Calculated properties

Sn7Ge3PbSi (space group P3m1); DFT (r2SCAN); wavenumber of the lowest-lying optical phonon at the Brillouin zone centre (negative if imaginary): 25.42 cm^-1
Sc3PdGa2 (space group P4/mmm); DFT (PBEsol); wavenumber of the lowest-lying optical phonon at the Brillouin zone centre (negative if imaginary): 90.10 cm^-1
Bi$_3$S$_3$Se$_2$ (space group I4/mmm); r2SCAN+D3(BJ) (remark: doubtful: this method may have relaxed the cell to another structure than the given one); wavenumber of the lowest-lying optical phonon at the Brillouin zone centre (negative if imaginary): -178.8 cm^-1
half-Heusler MgCuSb (space group F-43m), same cell size and shape as MgRhSb; HISS; wavenumber of the lowest-lying optical phonon at the Brillouin zone centre (negative if imaginary): 169.6 cm^-1
CdRh$_2$Sn (space group Fm-3m); DFT (PBEsol); wavenumber of the lowest-lying optical phonon at the Brillouin zone centre (negative if imaginary): 134.0 cm^-1
Nb$_3$Au (space group Pm-3n), under biaxial strain of +1% in the (110) plane; DFT (r2SCAN); wavenumber of the lowest-lying optical phonon at the Brillouin zone centre (negative if imaginary): 74.77 cm^-1
ordered Cd$_{0.2}$Zn$_{0.8}$S$_{0.6}$Te$_{0.4}$ (space group R3m); DFT (r2SCAN); wavenumber of the lowest-lying optical phonon at the Brillouin zone centre (negative if imaginary): 28.53 cm^-1
In$_2$O$_3$ (space group C2/m); DFT (PBEsol); wavenumber of the lowest-lying optical phonon at the Brillouin zone centre (negative if imaginary): 43.88 cm^-1
MgSnCl6 (space group R-3); SevenNet-l3i5 (machine-learned potential); wavenumber of the lowest-lying optical phonon at the Brillouin zone centre (negative if imaginary): 84.89 cm^-1
As$_2$Te$_5$ (space group C2/m); rVV10; wavenumber of the lowest-lying optical phonon at the Brillouin zone centre (negative if imaginary): 32.74 cm^-1
IrPt$_4$ (space group I4/m); DFT (r2SCAN); wavenumber of the lowest-lying optical phonon at the Brillouin zone centre (negative if imaginary): 98.03 cm^-1
stannite-type Cu$_2$HgGeS$_4$; DFT-LDA; wavenumber of the lowest-lying optical phonon at the Brillouin zone centre (negative if imaginary): 48.19 cm^-1
ordered BeMgSe$_{1.5}$Te$_{0.5}$ (space group R3m); PET-MAD-S 1.6 (machine-learned potential); wavenumber of the lowest-lying optical phonon at the Brillouin zone centre (negative if imaginary): 32.64 cm^-1
ordered Hf$_{0.5}$Ti$_{0.5}$Ru (space group Fm-3m), under biaxial strain of +1.2% in the (001) plane; hybrid DFT (HSE06); wavenumber of the lowest-lying optical phonon at the Brillouin zone centre (negative if imaginary): 174.3 cm^-1
Cs2Te5 (space group C2/m); DFT (r2SCAN); wavenumber of the lowest-lying optical phonon at the Brillouin zone centre (negative if imaginary): 32.63 cm^-1; orientation-averaged phonon thermal conductivity at 300 K: 0.519 W/(m·K); lattice thermal conductivity (κ$_{xx}$ + κ$_{yy}$ + κ$_{zz}$)/3 at 300 K with one isotope per element: 0.521 W/(m·K)
AlTiTa (space group P4/nmm); MACE-MPA-0 (machine-learned potential); wavenumber of the lowest-lying optical phonon at the Brillouin zone centre (negative if imaginary): 89.27 cm^-1
MgZnPbSnS$_4$ (space group P2/m), under uniaxial strain of +1.2% in the [010] direction; CHGNet 0.3.0 (machine-learned potential); wavenumber of the lowest-lying optical phonon at the Brillouin zone centre (negative if imaginary): -52.56 cm^-1
ordered ZrAl$_{0.5}$In$_{0.5}$ (space group Pmmm); hybrid DFT (HSE06); wavenumber of the lowest-lying optical phonon at the Brillouin zone centre (negative if imaginary): 102.9 cm^-1
YNi$_3$Cu$_2$ (space group P6/mmm), +1.5% equibiaxial strain in (0001), other strain components zero; DFT (r2SCAN); wavenumber of the lowest-lying optical phonon at the Brillouin zone centre (negative if imaginary): 59.50 cm^-1
BaPdZnIn (space group R3m); DFT (r2SCAN); wavenumber of the lowest-lying optical phonon at the Brillouin zone centre (negative if imaginary): 58.99 cm^-1
Ag$_2$Ga$_2$GeO$_6$ (space group C2/m), at a pressure of 3 GPa; DFT (r2SCAN); wavenumber of the lowest-lying optical phonon at the Brillouin zone centre (negative if imaginary): 59.62 cm^-1
δ-AuSn (space group P63/mmc); vdW-DF; wavenumber of the lowest-lying optical phonon at the Brillouin zone centre (negative if imaginary): 44.47 cm^-1
B20 MnSi (space group P2$_1$3); hybrid DFT (HSE06) (remark: doubtful); wavenumber of the lowest-lying optical phonon at the Brillouin zone centre (negative if imaginary): 153.9 cm^-1
Zr$_4$Si$_2$CN (space group P-3m1); PET-OMat-S (machine-learned potential); wavenumber of the lowest-lying optical phonon at the Brillouin zone centre (negative if imaginary): 74.74 cm^-1